Computed values

HSE06 hybrid DFT predicts that a B vacancy defect neighboring Si substituting for B in c-BN (charge -1, spin 1/2, about Cs symmetry, nucleus: Si with 4 N at 1.62 to 1.74 Å, part of the defect, 3.97 Å from the atom with the most spin) (remark: the isotropic part lacks core polarization) has a principal ²⁹Si hyperfine value (smallest in size) of -0.19 MHz, a principal ²⁹Si hyperfine value (middle in size) of -0.49 MHz and a principal ²⁹Si hyperfine value (largest in size) of -2.09 MHz.